Calculated properties

compound; symmetry; case; method; remark; result
amorphous InGaZnO4 with 6.9×10¹⁴ OH/cm²; -; "reaction O-SiCl3* + H2O → O-SiCl2(OH)* + HCl (co-reactant's ligand exchange; following O-H* + SiCl4 → O-SiCl3* + HCl; the grafted Si is bonded to one O of the surface), surface cell area 1.16 nm²"; rev-vdW-DF2//r2SCAN+rVV10; "r2SCAN+rVV10 missed its lab check on barriers; a lower path may exist; one patch of a glass that a learned potential made"; "ΔE‡ (from the adsorbed state) 1.21 eV; saddle-point energy relative to the separated reactants 0.46 eV; energy barrier of the reverse surface reaction, from adsorbed products 0.97 eV"
clean (101) face of TiO2 in the anatase structure; -; "surface Ti atom (bonded to 5 O, and to F of the adsorbate; 0.8 Å below the adsorbate-free surface's top heavy atom) beside reacted SiF4 (split into F3Si (on O and Ti) and F (on Ti)), surface concentration Γ = 0.86 nm⁻²"; PBEsol ΔSCF on r2SCAN+rVV10 geometries; "its lab check passed, but had no case like this; its calibration, in a metal, may not carry over; other products may be lower; less sure for a transition metal in a compound"; Ti 2p3/2 binding energy (referenced to the vacuum level of the adsorbate-free surface, calibrated to one measured line) 462.92 eV
HfZrO4; Pc, monoclinic; complex of an Al atom occupying a Hf lattice site and a Sc atom occupying a Hf lattice site, polar orthorhombic phase, Hf and Zr in alternate (001) planes, charge -1, spin 1/2, about C1 symmetry, nucleus: Sc with 7 O at 2.04 to 2.58 Å, part of the defect, 2.58 Å from the atom with the most spin; HSE06; "transition-metal guests' couplings missed their lab check; this charge is never the stable one"; "isotropic ⁴⁵Sc hyperfine coupling constant A_iso -4.74 MHz; anisotropic hyperfine constant b of ⁴⁵Sc (A∥ = a + 2b) 1.17 MHz"
lone Co adatom on the Bi-alloyed Al(111) surface, with Bi in 25% of top-layer sites; -; -; transition-state theory on r2SCAN+rVV10; "not checked against measurements; the search for paths was incomplete; a lower route may have been missed; the adatom is metastable, as it's lower once it enters or rearranges the surface; the adatom is partly embedded, or the surface buckles under it; the added element's arrangement is assumed; the prefactor is assumed, and may be tenfold off"; "kex per path, adatom ↔ surface atom (T = 25 °C) 1.4e+10 s⁻¹; kex per path, adatom ↔ surface atom (T = 100 °C) 5.9e+10 s⁻¹; kex per path, adatom ↔ surface atom (T = 250 °C) 3.3e+11 s⁻¹"
non-crystalline Ga2O3; -; "O atom (bonded to 3 Ga; 3.51 Å from the defect) at an O vacancy holding one H (charge +1; as H on metal; the missing O was bonded to 3 Ga; nearest metals Ga at 2.0 Å, Ga at 2.0 Å, Ga at 2.2 Å, Ga at 3.1 Å and Ga at 3.3 Å)"; r2SCAN; "not checked against measurements; a learned potential made the glass; without the cell's charged background, about 0.2 eV higher per unit of positive charge; with the core hole its sign may differ"; "initial-state oxygen 1s core-electron binding energy minus its mean value in the film without defects 0.62 eV; initial-state O 1s core-level binding energy shift relative to the same atom in the defect-free structure 0.40 eV"
amorphous oxide of Ga and Zn in the atomic ratio 1:5; -; Zn atom (bonded to 5 O at 2.01 to 2.34 Å), defect-free, melt-quenched sample 5; r2SCAN; "such values missed their lab check; a learned potential made the glass; the sign means little, as η is near 1"; "C_Q (e²qQ/h) of ⁶⁷Zn 13.0 MHz; ηQ 0.92"
interstitial C near the interface of SiO2 on 4H-SiC(1-100); -; 6.2 Å into the 4H-SiC from interface 2, bonded to 1 C + 2 Si at charge +2, bonded to 4 Si at charge -2; HISS; "one site in one model; shallow levels aren't counted; the defect moves or rebonds away from this site; its depth differs with its charge"; "q(EF = E_VBM), 4H-SiC 2 e; equilibrium charge state at EF = EC in 4H-SiC -2 e"
amorphous Ga-Zn oxide (Ga:Zn = 1:1); -; "O atom (bonded to 2 Ga and 1 Zn; 3.15 Å from the defect) at an O vacancy (charge +2; the missing O was bonded to 3 Ga; nearest metals Ga at 1.8 Å, Ga at 1.8 Å, Ga at 2.3 Å, Zn at 3.3 Å and Zn at 3.4 Å)"; LAK on r2SCAN geometries; "such values missed their lab check; a learned potential made the glass; includes a lasting rearrangement of the glass; the sign means little, as η is near 1"; ¹⁷O quadrupole coupling constant (C_Q) 5.07 MHz
amorphous In-Ga-Zn-O (In:Ga:Zn = 2:1:3); -; "Ga atom (bonded to 4 O; 2.63 Å from the defect) at interstitial H (charge -1; as a hydroxyl; nearest metals Ga at 2.3 Å, Zn at 2.6 Å, Ga at 2.6 Å, In at 2.8 Å and In at 2.8 Å)"; r2SCAN; "not checked against measurements; a learned potential made the glass; metals trap two of the electrons, and in HSE06 such forms are almost never as stable as charge +1; includes a lasting rearrangement of the glass; without the cell's charged background, about 0.2 eV higher per unit of positive charge; with the core hole its sign may differ"; "initial-state gallium 1s core-electron binding energy minus its mean value in the film without defects 0.06 eV; initial-state Ga 1s core-level binding energy shift relative to the same atom in the defect-free structure 0.22 eV"
diamond(111), with one H on each top C atom, after replacing 13.7 H per nm² by Cl; -; surface unit cell of 0.88 nm²; RPBE//r2SCAN+rVV10; "r2SCAN+rVV10 missed its lab check on level shifts; this coverage is unstable against its neighbours, or a lower structure was missed"; E_vac(modified) − E_vac(unmodified), each relative to the potential deep in the slab 3.28 eV
As_Ga near the Al2O3/In0.5Ga0.5As(001) heterointerface on the cation-terminated face; -; 3.1 Å into the In0.5Ga0.5As from interface 1, the upper cation-terminated (001) face of In0.5Ga0.5As against Al2O3, site bonded to 4 As; TASK; "one site in one model; shallow levels aren't counted; the defect moves or rebonds away from this site"; "charge state with minimum formation energy at the In0.5Ga0.5As VBM 2 e; stable charge state at the CBM of In0.5Ga0.5As 0.00 e"
amorphous In-Zn oxide (In:Zn = 1:1); -; "O atom (bonded to 4 Zn; 3.40 Å from the defect) at an O vacancy with one H 2.3 Å away (charge -1; as H on metal; the missing O was bonded to 1 In and 3 Zn; the metals nearest to the vacant site are In at 1.9 Å, Zn at 2.0 Å, Zn at 2.2 Å, Zn at 2.2 Å and In at 3.0 Å)"; r2SCAN; "such values missed their lab check; a learned potential made the glass; it may ionize in a larger cell; metals trap two of the electrons, and in HSE06 such forms are almost never as stable as charge +1"; "¹⁷O quadrupole coupling constant (C_Q) 2.92 MHz; ηQ 0.19"